Computed values

With r²SCAN+rVV10, we obtain for the reaction MoOCl4 → MoOCl4* (with its Mo=O added across a bond of the surface's Si, which opens) on α-cristobalite SiO2(101) with 4.9 Cl per nm² (1.63 nm² cell) a Mo-O distance at the transition state (a bond that the reaction forms) of 2.10 Å, a O-Si distance at the transition state (a bond that the reaction forms) of 1.67 Å, a O-Si distance at the transition state (a bond that the reaction breaks) of 2.29 Å and a lower bound on the transition state's imaginary frequency of 127 cm-1.